Computed values

rock-salt NaCl (space group Fm-3m); MVS; calculated direct gap Eg,dir 6.714 eV [experimental value: band gap 8.6 eV (NaCl structure)]